LaAgInGa2 in Imm2, No. 44 | DFT (PBEsol) | density of electronic states g(E) within roughly 0.2 eV on either side of the Fermi level: 0.263 states/eV per atom | Voigt–Reuss–Hill shear modulus: 36.19 GPa | E_Hill: 93.85 GPa | ħω_p (directional average): 3.613 eV | (ρλ)_avg over directions: 26.95 10⁻¹⁶ Ω m² | Voigt-Reuss-Hill Poisson ratio ν_VRH: 0.297
MoPd3 in Pmm2, No. 25 | r²SCAN+rVV10 | density of electronic states g(E) within roughly 0.2 eV on either side of the Fermi level: 1.067 states/eV per atom | mean Fermi velocity ⟨vF⟩: 3.199 10⁵ m/s
L21 TaNi2Ga | r²SCAN+rVV10 | density of electronic states g(E) within roughly 0.2 eV on either side of the Fermi level: 0.508 states/eV per atom | mean Fermi velocity ⟨vF⟩: 3.922 10⁵ m/s
Ru3NiAl4 in Pmmm, No. 47 | BLYP | density of electronic states g(E) within roughly 0.2 eV on either side of the Fermi level: 0.495 states/eV per atom
Zn5Cu4 in I4/mmm, on the lattice of Au5Cu4 | r²SCAN+rVV10+SOC | density of electronic states g(E) within roughly 0.2 eV on either side of the Fermi level: 0.232 states/eV per atom
Pt in Fm-3m | LDA (VWN) | density of electronic states g(E) within roughly 0.2 eV on either side of the Fermi level: 1.800 states/eV per atom | mean Fermi velocity ⟨vF⟩: 4.353 10⁵ m/s
Mo5Pt3 in Cmmm, on the lattice of Nb5Pt3 | hybrid DFT (HSE06) | density of electronic states g(E) within roughly 0.2 eV on either side of the Fermi level: 0.713 states/eV per atom
LaCu2Zn2 in I4/mmm, No. 139, +3% biaxial strain in the (110) plane, other dimensions held | hybrid DFT (HSE06) | density of electronic states g(E) within roughly 0.2 eV on either side of the Fermi level: 0.528 states/eV per atom | strain energy Es: 14.01 meV atom⁻¹ | ⟨σ∥⟩ (tension positive): 3.829 GPa
Ca2CuNiIn4 in Amm2, No. 38 | optB88-vdW | density of electronic states g(E) within roughly 0.2 eV on either side of the Fermi level: 0.413 states/eV per atom
Sr4Zn in I4/m, No. 87 | DFT (r2SCAN) | density of electronic states g(E) within roughly 0.2 eV on either side of the Fermi level: 1.064 states/eV per atom
W5Mo in P4/mmm, No. 123 | DFT (LDA) | density of electronic states g(E) within roughly 0.2 eV on either side of the Fermi level: 0.499 states/eV per atom
LaAgZnIn in F-43m, No. 216 | hybrid DFT (HSE06) | density of electronic states g(E) within roughly 0.2 eV on either side of the Fermi level: 0.314 states/eV per atom | mean Fermi velocity ⟨vF⟩: 9.373 10⁵ m/s
RuGeSi in P-62m, No. 189 | hybrid DFT (HSE06) | density of electronic states g(E) within roughly 0.2 eV on either side of the Fermi level: 0.477 states/eV per atom
SrGa3Al in I4mm, No. 107 | AM05+SOC | density of electronic states g(E) within roughly 0.2 eV on either side of the Fermi level: 0.233 states/eV per atom
epsilon-TaN in P-62m, No. 189, at 8 GPa | optB86b-vdW | density of electronic states g(E) within roughly 0.2 eV on either side of the Fermi level: 0.094 states/eV per atom
MoRu4Al3 in P4/mmm, No. 123 | DFT (LDA) | density of electronic states g(E) within roughly 0.2 eV on either side of the Fermi level: 0.418 states/eV per atom
Pt2Pd3 in I4/mmm, No. 139, +0.5% biaxial strain in the (110) plane | rev-vdW-DF2 | density of electronic states g(E) within roughly 0.2 eV on either side of the Fermi level: 1.932 states/eV per atom
Hg4S3Se in I4/mmm | optB88-vdW | density of electronic states g(E) within roughly 0.2 eV on either side of the Fermi level: 0.517 states/eV per atom | Voigt–Reuss–Hill shear modulus: 19.77 GPa | E_Hill: 53.85 GPa | elastic constant C11: 89.19 GPa | elastic constant C12: 52.59 GPa | elastic constant C13: 51.67 GPa
C15 TiCo2 in Fd-3m, No. 227, +5.4% shear strain between [001] and [110] | DFT (LDA) | density of electronic states g(E) within roughly 0.2 eV on either side of the Fermi level: 1.411 states/eV per atom
Ir2CdAl in P4/mmm, No. 123 | WC | density of electronic states g(E) within roughly 0.2 eV on either side of the Fermi level: 0.353 states/eV per atom | mean Fermi velocity ⟨vF⟩: 6.842 10⁵ m/s
AgCu8 in I4/mmm | DFT (PBEsol) | density of electronic states g(E) within roughly 0.2 eV on either side of the Fermi level: 0.304 states/eV per atom | Voigt–Reuss–Hill shear modulus: 53.98 GPa | E_Hill: 145.7 GPa | elastic constant C11: 252.1 GPa | elastic constant C12: 91.31 GPa | elastic constant C13: 141.0 GPa
TaRu2Si in P4/mmm, No. 123 | SCAN+rVV10 | density of electronic states g(E) within roughly 0.2 eV on either side of the Fermi level: 0.586 states/eV per atom | mean Fermi velocity ⟨vF⟩: 4.914 10⁵ m/s
ordered ZrAl0.5In0.5 in I4/mmm, No. 139, on the lattice of Zr2ZnIn | BEEF-vdW | density of electronic states g(E) within roughly 0.2 eV on either side of the Fermi level: 0.726 states/eV per atom | mean Fermi velocity ⟨vF⟩: 4.300 10⁵ m/s
SrAuCuGe2 in I-4m2, No. 119 | DFT (PBEsol) | density of electronic states g(E) within roughly 0.2 eV on either side of the Fermi level: 0.314 states/eV per atom